Formula & Space group & System & Functional & Remark & Result \\
\hline
the gas-phase ion-pair formation e⁻ + InBrI → InI⁺ + Br⁻ + e⁻ & - & - & ωB97M-V//ωB97X-D3(BJ) & not checked against measurements & thermochemical threshold at 0 K 7.01 eV \\
reduced-density amorphous InGaZnO$_{4}$ (ρ = 5.24 g cm⁻³) & - & O atom (neighbours Zn at 2.04 Å (which has 4 O), In at 2.08 Å (5 O), In at 2.14 Å (5 O), In at 2.16 Å (6 O)), pristine, quenched model 4, 1 eV broadening, energies calibrated against the measured ZnO peak & LAK with a full core hole on r2SCAN geometries & such values missed their lab check; a learned potential made the glass & oxygen K-edge XAS onset (0.25 Mb cross-section threshold) 531.68 eV; O K-edge XAS centroid (528–548 eV) 538.53 eV; O K-edge XAS peak position (1st of 2 peaks) 533.6 eV; hν at the 2nd of 2 O K-edge absorption maxima 539.4 eV \\
amorphous In-Zn oxide (In:Zn = 1:3) & - & O atom (bonded to 1 In and 3 Zn; 3.27 Å from the defect) at interstitial H (charge +1; as a hydroxyl; nearest metals Zn at 2.5 Å, Zn at 2.5 Å, Zn at 2.5 Å, Zn at 2.6 Å and Zn at 2.7 Å) & HSE06 on r2SCAN geometries & such values missed their lab check; a learned potential made the glass & C_Q (e²qQ/h) of ¹⁷O -2.49 MHz \\
the gas-phase dissociative electron attachment e⁻ + C6F14 → CF3CF2CFCF2CF2CF3⁻ + F & - & parent molecule: perfluorohexane & ωB97M-V//ωB97X-D3(BJ) & not checked against measurements & thermochemical threshold at 0 K 1.96 eV \\
complex formation equilibrium [Fe(H$_{2}$O)$_{6}$]³⁺ + C$_{2}$H$_{6}$O$_{2}$ ⇄ [Fe(C$_{2}$H$_{6}$O$_{2}$)(H$_{2}$O)$_{4}$]³⁺ + 2 H$_{2}$O in aqueous medium & - & ligand, in any protonation state: ethylene glycol & ωB97M-V/SMD//B3LYP-D4 with 12 explicit outer waters & this method missed its lab check; the method's mean absolute error on like measurements is 1.8 log units & base-10 logarithm of the binding constant K at 25 °C 0.7; Δ$_{r}$G° at 25 °C -4.0 kJ mol⁻¹ \\
(0001) face of beta-Si$_{3}$N$_{4}$ bearing 6.0 fluorine atoms and 6.0 NH groups per square nanometer & - & etch step (*N)2SiF2 + HF(g) → (*N)SiF3 + *NH (HF breaking the Si-N back bond; once the site has reacted with 1 HF; the site also has a dative bond to *NH2), simulation box with 1.50 nm² in-plane area & r2SCAN+rVV10 & - & Si-F distance at the transition state (a bond that the reaction forms) 2.40 Å; N-H distance at the transition state (a bond that the reaction forms) 1.24 Å; fluorine–hydrogen separation in the transition state for the bond that breaks 1.21 Å; silicon–nitrogen separation in the transition state for the bond that breaks 2.01 Å; lower-bound value of the transition structure's imaginary frequency 596 cm^-1 \\
fully strained (unrelaxed in-plane) epitaxial Co layer on Ag(100) & - & 3 atomic layers & r2SCAN+rVV10 & - & work function 4.05 eV; d$_{min}$ between first-ML atoms and substrate Ag 2.70 Å; mean Bader charge per first-layer atom 0.10 e; size of the outermost atomic layer's Hirshfeld spin moment, per atom 1.97 μB; top-layer ε$_{d}$ relative to E$_{F}$ -1.60 eV \\
the gas-phase reaction AlH2(vinyl) → AlH + C2H4 & - & - & PBE0-D3(BJ)//ωB97M-V & not checked against measurements & enthalpy of activation at 298 K (one step) 259.2 kJ mol⁻¹ \\
interstitial Al inside the layer in free-standing monolayer 2H-WSe2 & - & - & rev-vdW-DF2 & the same atoms are lower as another defect; not checked against measurements & binding energy of the free neutral atom to the sheet (positive if bound) -1.00 eV \\
gas-phase dissociative ionization e⁻ + Si(OMe)3(O2CH) → Si(OMe)2(O2CH) + OCH3⁺ (rearranged) + 2 e⁻ & - & - & B2GP-PLYP-D3(BJ)//ωB97X-D3(BJ) & not checked against measurements & thermochemical threshold at 0 K 12.23 eV \\
amorphous In-Ga-Zn oxide (In:Ga:Zn = 5:1:6) & - & O atom (bonded to 1 In and 3 Zn at 1.94 to 2.05 Å), defect-free, quenched sample 4 & r2SCAN with semicore states & such values missed their lab check; a learned potential made the glass & C_Q (e²qQ/h) of ¹⁷O -3.50 MHz \\
amorphous In-Ga-Zn oxide (In:Ga:Zn = 1:1:2) & - & O atom (bonded to 1 In, 1 Ga and 2 Zn at 1.92 to 2.12 Å), defect-free, quenched sample 2 & LAK on r2SCAN geometries & such values missed their lab check; a learned potential made the glass & C_Q (e²qQ/h) of ¹⁷O -1.76 MHz \\
amorphous SiO$_{2}$ surface with OH at an areal density of 4.1 nm⁻² & - & C atom (in C4H10Al; bonded to 2 H, C and Al; one of 2 alike) of reacted AlEt3 (split into C4H10Al (on O) and C2H5 (on Si)), coverage = 0.69/nm2 & r2SCAN ΔSCF on r2SCAN+rVV10 geometries & its lab check passed, but had no case like this; one small patch, and a learned potential made the glass; the surface is metastable, as it has a lower form; other products may be lower & C 1s BE (vs. E$_{vac}$ of the adsorbate-free surface, one-point calibration to experiment) 289.26 eV \\
R3m-phase InGaZnO$_{4}$ doped on the Zn site at Al/(Al + Zn) = 11.1 at.% (1.4×10²¹ Al atoms/cm³) & - & non-SOC calculation, crystal with distinct Ga and Zn layers, ordered array of charge-neutral dopants, undoped lattice constants from r2SCAN & LAK on r2SCAN geometries & not checked against measurements & number of free electrons per dopant atom 1 \\
gas-phase reaction Li(acnac) → Li + acnac & - & acnac: 4-methylamino-3-penten-2-onato & ωB97M-V//PBE0-D3(BJ) & not checked against measurements & BDE_298 437.8 kJ mol⁻¹; ΔG$_{r}$ at 298 K and 1 bar 396 kJ mol⁻¹; ΔG$_{r}$ at 500 K and 1 bar 368 kJ mol⁻¹; ΔG$_{r}$ at 700 K and 1 bar 341 kJ mol⁻¹ \\
a bilayer of α-In2Se3-type In2S3 (fourfold side up) on α-In2Se3-type In2S3 (fourfold side down) in AbBcA CaBbC stacking & - & sites lettered from the bottom, anions in capitals & rev-vdW-DF2 & not checked against measurements & E$_{VBM}$ − E$_{vac}$ (top side) -5.668 eV; energy of the conduction band bottom with the top-side vacuum level set to zero -4.752 eV \\
polar orthorhombic (Pca21) ZrO2 with Lu on 6.25% of the cation sites and compensating vacancies on 1.56% of the O sites & - & (111) film at -2% biaxial strain, one quasi-random Zr30Lu2O63 cell & r2SCAN+rVV10 & - & ECN of Lu 6.4; average bond length of Lu 2.204 Å; ECN of Zr 6.7; average bond length of Zr 2.130 Å; ECN of O 3.4; average bond length of O 2.133 Å \\
isolated neutral Al–Tl diatomic system & - & lowest-energy spin-unrestricted solution found & scalar-relativistic r2SCAN & - & total spin squared ⟨S²⟩ at an interatomic distance of 0.6 Å 0.00; total spin squared ⟨S²⟩ at an interatomic distance of 0.7 Å 0.00; total spin squared ⟨S²⟩ at an interatomic distance of 0.8 Å 0.54; total spin squared ⟨S²⟩ at an interatomic distance of 0.9 Å 2.01; total spin squared ⟨S²⟩ at an interatomic distance of 1 Å 2.01; total spin squared ⟨S²⟩ at an interatomic distance of 1.1 Å 2.02 \\
a-HfO$_{2}$ slab with 6.7 surface OH per nm² & - & tricarbonyl(trimethylenemethane)ruthenium adsorbed on a full inhibitor layer of acetic acid (bound by AcOH + OH* → C2H3O2* + H2O; 6.7 per nm²), less one molecule per cell,, 1.19 nm² of surface per supercell & ωB97M-V//r2SCAN+rVV10 & not checked against measurements; one patch of a glass that a learned potential made & energy of molecular adsorption, with negative values meaning bound -0.56 eV \\
3C-silicon carbide & F$\bar{4}$3m, No. 216 & hafnium-on-carbon substitution (HfC), charge state 0, off-center Hf resembling a vacancy-interstitial pair, defect density 1e20 cm⁻³ & HSE06 (partly with r2SCAN force constants) + T-matrix and Boltzmann transport & the same calculation in r2SCAN missed its lab check; may not be converged in the phonon mesh; from a small supercell, whose images affect the defect strongly & lattice contribution to the thermal conductivity at 200 K 149 W m-1 K-1; lattice contribution to the thermal conductivity at 400 K 109 W m-1 K-1; lattice contribution to the thermal conductivity at 600 K 88.2 W m-1 K-1 \\
Σ43 (761)[-111] symmetric tilt grain boundary in fcc Rh & - & - & LAK + Landauer transport & the same calculation in r2SCAN missed its lab check; a lower structure may exist; may depend on the cell's size & specific resistance 0.269 fΩ m²; mean reflection coefficient for electrons 38.7 %; conductance per area from the Landauer formula 1.436 ×10¹⁵ S/m² \\
Si(001)-(2×1):H surface, apart from the reacting sites & - & reaction SiHCl* → Si* + HCl(g) (elimination from an adsorbed fragment; the group's Cl leaves with one of its own H atoms) bridging the two atoms of one dimer (Si and Si), slab model with a 2.36 nm² lateral cell & r2SCAN+rVV10 & not checked against measurements & overall reaction energy, products separated 2.57 eV; reaction energy to the adsorbed products, before desorption 2.42 eV; desorption energy of the gaseous product 0.15 eV \\
transfer of the cyclo-C(CH$_{2}$CH$_{2}$)CHCHCHCHCH ligand from the Ru adatom of Ru(cyclo-C(CH$_{2}$CH$_{2}$)CHCHCHCHCH)* to the Ru(10$\bar{1}$5) surface & - & - & rev-vdW-DF2 & the barrier may be too low, as DFT didn't follow the whole path & transition-state Ru–C bond length for the bond being broken 3.15 Å; abs(ν$_{imag}$) at the TS, rigid slab 39 cm^-1; Bader charge on the adsorbate in the transition state (net) -0.64 e; ZPE(TS) − ZPE(reactant state) -0.06 eV \\
disilicon dinitride oxide (Si$_{2}$ON$_{2}$) & Cmc2$_{1}$, No. 36 & iron interstitial ($\mathrm{Fe_{i}}$) & DFT-HSE06 & a lower state may be missing; this method missed its lab check on levels & PL FWHM (300 K, electron capture, initial charge +2) 0.64 eV \\
solid Cu(C7H10)(tfac) (C7H10 has SMILES C=C(C)C#CCC) & - & molecular crystal, space group P-1, 2 formula units per primitive cell & rev-vdW-DF2 & this method missed its lab check on differences between like compounds; melting and decomposition are ignored; this method overstates metal-organics' vapor pressures, on average over tenfold; this functional's sublimation energies depend on the pseudopotentials & decimal logarithm of the saturated vapour pressure in Pa at 25 °C -1.8; decimal logarithm of the saturated vapour pressure in Pa at 50 °C -0.2; decimal logarithm of the saturated vapour pressure in Pa at 100 °C 2.2; decimal logarithm of the saturated vapour pressure in Pa at 150 °C 4.1; sublimation temperature at 1 Torr vapor pressure 371 K \\
one Al atom on free-standing monolayer 1H-MoTe2 with O in place of one Te of the upper face & - & - & rev-vdW-DF2 on r2SCAN+rVV10 geometries & the same calculation in r2SCAN+rVV10 missed its lab check & E$_{b}$ at the lowest-energy site, relative to the free atom (positive = bound) 2.51 eV; transition-state energy for penetration relative to the free atom 0.07 eV; relative energy of the deepest site (zero: adatom on pristine sheet) -1.19 eV; energy of the penetration transition state referenced to the adatom on the pristine sheet 1.40 eV \\
bridged organosilica glass (SiCOH) with 25% CH$_{2}$ and 75% O bridges (simulated as Si$_{32}$C$_{16}$O$_{48}$H$_{32}$) & - & one CO molecule, most stable site in a single supercell, center 2.8 Å from the nearest unperturbed host atom, shortest guest–host distance d(O–H) = 2.82 Å, static & r2SCAN+rVV10 & the glass is a bond-switching model & harmonic wavenumber ν̃ of the highest-frequency guest mode in a rigid glass matrix 2180 cm^-1; 2nd highest harmonic normal-mode frequency of the gas species with the glass network fixed 130 cm^-1; 3rd highest guest harmonic frequency in the frozen-host approximation 80 cm^-1; 4th largest harmonic wavenumber of the guest species with the host immobilized 60 cm^-1; 5th largest harmonic wavenumber of the guest species with the host immobilized 50 cm^-1; 6th largest harmonic wavenumber of the guest species with the host immobilized 40 cm^-1 \\
tetragonal P42/nmc HfO$_{2}$ with Mg substituting 6.25% of the cation sites and charge-compensating vacancies on 3.12% of the O sites & - & in-plane cell vectors of the polar phase's (111) plane scaled by 0% biaxial strain, own orientation of lowest energy, one special quasi-random Hf$_{30}$Mg$_{2}$O$_{62}$ cell & DFT (LDA) & not checked against measurements; the tetragonal cell is distorted, and is tetragonal only on average & ε$_{∞}$ (mean) 5.03 \\
S⁻ formation from gaseous WSF by electron-induced ion-pair dissociation, leaving WF⁺ & - & - & CCSD(T)//ωB97X-D3(BJ) & not checked against measurements & thermochemical threshold at 0 K 11.67 eV \\
KTaO$_{3}$ perovskite & - & (001) film at 0% biaxial strain, space group Pm-3m, pseudocubic axes a ≤ b & DFT-PBEsol & the same calculation in PBEsol on the r2SCAN+rVV10 structure missed its lab check & electronic dielectric constant along a 5.47; ε$_{∞}$ along b 5.47; high-frequency dielectric constant along c 5.47 \\
Nb on Zr's site in free-standing monolayer 1T-ZrS2 & - & - & rev-vdW-DF2 & such values missed their lab check & ε(0/+) − E$_{v}$ 0.75 eV; E$_{c}$ − ε(0/+) 0.39 eV; ε(+1/0) vs. vacuum -5.85 eV; ε(-/0) − E$_{v}$ 1.17 eV; E$_{c}$ − ε(-/0) -0.03 eV; ε(0/-1) vs. vacuum -5.42 eV \\
SiHOCH(CH3)2 adsorbed on Si-terminated C49-TiSi2(021) (axes a < c < b) & - & - & rev-vdW-DF2 & the surface itself rearranges & Bader charge on the adsorbate (net) -0.22 e; ΔWF on adsorption, 1.36 nm² per adsorbate -0.57 eV; highest adsorbate normal-mode frequency (harmonic approximation) 3019 cm^-1 \\